Calculated properties

| Crystal | Space group | Case | Method | Result |
|---|---|---|---|---|
| marcasite-type FeP₂ | Pnnm | calculated at 300 K | r2SCAN | phononic part of the thermal conductivity for heat flow along the crystallographic a axis 74 W/(m·K); lattice thermal conductivity κl in the b direction 75 W/(m·K); c-axis lattice thermal conductivity 89 W/(m·K) |
| SrAs | P6̄2m | calculated at 600 K | r2SCAN+rVV10 | phononic part of the thermal conductivity for heat flow along the crystallographic a axis 2.2 W/(m·K); lattice thermal conductivity κl in the b direction 2.2 W/(m·K); c-axis lattice thermal conductivity 2.2 W/(m·K) |
| Ag2HgSnTe3S | Cm | at 300 K | r2SCAN+rVV10 | κL 0.39 W/(m·K); phonon thermal conductivity of the isotopically pure crystal 0.39 W/(m·K); lattice thermal conductivity at a grain size of 100 nm 0.31 W/(m·K); phononic thermal diffusivity 0.29 mm²/s; constant-volume heat capacity 1.31 MJ/(m³ K); heat-capacity-weighted anharmonic linewidth-to-frequency ratio in percent 7.6 |
| Sr₃Fe₂(SeO₃)₆ | R3̄c | calculated at 300 K | r2SCAN+U | κL 2.3 W/(m·K); phonon thermal conductivity of the isotopically pure crystal 2.3 W/(m·K); lattice thermal conductivity at a grain size of 100 nm 1.6 W/(m·K); phononic thermal diffusivity 1.1 mm²/s; constant-volume heat capacity 2.10 MJ/(m³ K); heat-capacity-weighted anharmonic linewidth-to-frequency ratio in percent 2.2 |
| MnIn₂SnO₆ | R3 | calculated at 600 K | r2SCAN+U | phononic part of the thermal conductivity for heat flow along the crystallographic a axis 4.6 W/(m·K); lattice thermal conductivity κl in the b direction 4.6 W/(m·K); c-axis lattice thermal conductivity 4.5 W/(m·K) |
| mullite-type Bi₂Ga₂Al₂O₉ | - | calculated at 300 K | r2SCAN | phononic part of the thermal conductivity for heat flow along the crystallographic a axis 5.4 W/(m·K); lattice thermal conductivity κl in the b direction 6.1 W/(m·K); c-axis lattice thermal conductivity 7.7 W/(m·K) |
| CuCdF4 | I4/mcm | at 300 K | r2SCAN | phononic part of the thermal conductivity for heat flow along the crystallographic a axis 3.5 W/(m·K); lattice thermal conductivity κl in the b direction 3.5 W/(m·K); c-axis lattice thermal conductivity 3.8 W/(m·K) |
| CuCrSnS₄ | Imma | calculated at 600 K | r2SCAN | phononic part of the thermal conductivity for heat flow along the crystallographic a axis 4.2 W/(m·K); lattice thermal conductivity κl in the b direction 3.9 W/(m·K); c-axis lattice thermal conductivity 3.8 W/(m·K) |